Calculated properties

- O-precovered Ru(0001) (0.25 ML, hcp sites, 2×2), surface Ru atom (bonded to 9 Ru, and to F of the adsorbate; 1.2 Å below the adsorbate-free surface's top heavy atom; one of 2 alike) beside intact adsorbed TiF4, adsorbate coverage of 0.99 per nm²: r2SCAN on r2SCAN+rVV10 geometries (remark: a bond of the surface opens) ground-state partial charge on Ru from Bader analysis 0.19 e, Ru Bader charge (core-hole state, incl. hole charge) -0.11 e, difference between the highest and lowest initial-state Ru 3d5/2 shifts of like atoms 0.17 eV